Simulation summary

Task: estimate the rev-vdW-DF2 result for CH3C(N)NC(CH)O(ads) on Cu(111).
Answer: minimum adsorbate–surface C–Cu distance 1.98 angstrom, minimum adsorbate–surface N–Cu distance 1.93 angstrom, longest C–C bond in the adsorbed species 1.50 angstrom, d_C–O of the adsorbed species 1.23 angstrom and longest C–N bond in the adsorbed species 1.44 angstrom

Q: What does r2SCAN give for fcc Rh symmetric tilt Σ5 (210)/[001] GB with Sc solute (A = 0.81 nm² per solute) (remark: this method missed its lab check)?
A: The impurity segregation energy from substitutional solution in bulk rhodium, energetically most favourable site (negative if bound) is -0.55 eV.

Task: estimate the ωB97M-V//ωB97X-D3(BJ) result for the electron-attachment-induced fragmentation of vapor-phase NbBr4 into NbBr3⁻ and neutral Br (remark: not checked against measurements).
Answer: thermodynamic energy threshold E_thr at 0 K 0.94 eV

Q: What does RPBE//rev-vdW-DF2 give for the dissociation of adsorbed CH3CH2CH2 into adsorbed CH3CHCH2 and H on Ru(10-11) (remark: not checked against measurements)?
A: The reaction energy for separately adsorbed reactants and products is -0.36 eV.

Task: estimate the HSE06 result for hydrogen at an interstitial site near the junction of monoclinic-phase HfO2(001) and amorphous SiO2 (amorphous SiO2 layer, 0.5 Å away from interface 2, bonded to 1 oxygen when the charge is +1 and to 2 hafnium when it is -1) (remark: one site in one model; shallow levels aren't counted).
Answer: lowest-formation-energy charge state at the VBM of monoclinic HfO2 1 e and thermodynamically stable charge q with EF at EC of monoclinic HfO2 -1 e

Task: estimate the rev-vdW-DF2 result for adsorbed MoOCl4 on Mo(110) with preadsorbed CH3 at 7.1 per nm² (simulation cell of 1.12 nm² in the surface plane) (remark: this method missed its lab check on clean surfaces; the layer rearranges into a higher form than its reference, and a lower one may exist; an adsorbed state may be short-lived; it may split as it lands).
Answer: ΔΔE_ads vs. clean surface (positive = weaker binding) 3.03 eV

Q: What does RPA@PBEsol//r²SCAN+rVV10 give for Si(100)-(2×1) with one F on each dimer atom and adsorbed H2O (adsorbed as the whole molecule, 0.85 per square nanometre) (remark: not checked against measurements)?
A: The electronic adsorption energy ΔE_ads, exothermic negative is -0.45 eV.

Task: estimate the a collision-limit estimate on ωB97M-V//PBE0-D3(BJ) result for the gas-phase reaction GaEt3(OH2) → GaEt3 + H2O (remark: not checked against measurements; at the collision or kT/h limit).
Answer: log10 of an upper bound on the high-pressure rate constant in s⁻¹ at 300 °C 13.1

Q: What does transition-state theory on CCSD(T)//ωB97M-V give for the gas-phase reaction Mo(O)HF2 → MoOF + HF (remark: not checked against measurements; the products need a change of spin)?
A: The base-10 logarithm of the high-pressure limiting rate constant (in s⁻¹) at 200 °C is -11.2, the base-10 logarithm of the high-pressure limiting rate constant (in s⁻¹) at 300 °C is -6.8 and the base-10 logarithm of the high-pressure limiting rate constant (in s⁻¹) at 400 °C is -3.8.

Task: estimate the ωB97M-V//ωB97X-D3(BJ) result for the gas-phase dissociation Zn(NHMe) → Zn + NHMe (remark: not checked against measurements).
Answer: BDE(0 K) 0.61 eV

Task: estimate the r2SCAN result for an O atom (bonded to 3 In; 3.08 Å from the defect) at an O vacancy holding one H (charge +1; as H on metal; the missing O was bonded to 1 In and 2 Ga; nearest metals Ga at 2.1 Å, Ga at 2.5 Å, In at 3.1 Å, Ga at 3.2 Å and Ga at 3.6 Å) in amorphous oxide of In and Ga in the atomic ratio 2:1 (remark: not checked against measurements; a learned potential made the glass; without the cell's charged background, about 0.2 eV higher per unit of positive charge; with the core hole its sign may differ).
Answer: initial-state O 1s core-level binding energy shift relative to the O average in the defect-free film -0.29 eV and initial-state chemical shift of the O 1s XPS binding energy from the same atom's defect-free value 0.09 eV

Q: What does optB88-vdW//r²SCAN+rVV10 give for the reaction N-H* + HfCp(NMe2)3 → N-Hf(C5H5)(NMe2)2* + HNMe2 (HfCp(NMe2)3 = (cyclopentadienyl)tris(dimethylamido)hafnium) at a full inhibitor layer of acetic acid (bound by AcOH + NH2* → C2H3O2* + NH3; 4.3 per nm²) on a-Si3N4 surface bearing 4.3 NH2 groups and 4.3 NH groups per nm² (lateral cell area: 1.16 nm²) (remark: not checked against measurements; a spectator ligand has slipped on or left its metal; its edge-sharing tetrahedra may be unusually reactive; one patch of a glass that a learned potential made; the slab has a lower form)?
A: The final-state energy with products adsorbed, relative to reactants at infinite separation is 1.03 eV.

Task: estimate the LDA result for tin-doped Hf0.5Zr0.5O2 in the polar Pca2_1 phase, Sn on 6.25% of cation sites (stress-free cell, one SQS of composition Hf15Zr15Sn2O64, uniform +P to -P reversal, polar ↔ spacer layers) (remark: the same calculation in r2SCAN+rVV10 missed its lab check; another path to the same state is lower; real films switch at far lower fields).
Answer: Ec (intrinsic, max. path slope, forward) 18.3 MV/cm and intrinsic coercive field from max. dE/dP along the path, backward switching 18.7 MV/cm

Task: estimate the HSE06 result for wurtzite-type GaN with zinc substituted on 25% and silicon on 25% of the cation sites (zero pressure, one Ga24Zn12Si12N48 SQS) (remark: the same calculation in r2SCAN+rVV10 missed its lab check).
Answer: εxx^∞ (x ⊥ c) 4.94 and out-of-plane optical dielectric constant (parallel to c) 5.08

Task: estimate the transition-state theory on rev-vdW-DF2//r²SCAN+rVV10 result for the reaction O-H* + Hf(MeCp)2Me(OMe) → O-Hf(MeCp)2Me* + MeOH (Hf(MeCp)2Me(OMe) = methoxo(methyl)bis(methylcyclopentadienyl)hafnium) at a full inhibitor layer of butylphosphonic acid (bound by BuPO3H2 + OH* → PC4H10O3* + H2O; 3.4 per nm²) on amorphous SiO2 with 4.1 OH per nm² (1.45 nm² cell, gas at 10 Pa) (remark: not checked against measurements; a higher saddle may lie on the way; a spectator ligand has slipped on or left its metal; an unconfirmed saddle; one patch of a glass that a learned potential made; the separated products may be too high; the slab has a lower form; with estimated vibrations).
Answer: log10(r_net / s⁻¹) per site at 150 °C, competing reactions neglected -37.1, log10(r_net / s⁻¹) per site at 250 °C, competing reactions neglected -30.9 and log10(r_net / s⁻¹) per site at 350 °C, competing reactions neglected -26.7

Q: What does ωB97X-D3(BJ) give for the transition state of the gas-phase reaction WCl5 + SiH(OSiH3)3 → WHCl4 + SiCl(OSiH3)3 (doublet path; second reactant: a molecular model of a hydride; surface modeled: silica)?
A: The length of the developing silicon–chlorine bond is 2.36 angstrom and the Si–Cl Mayer bond order (forming bond) is 0.61.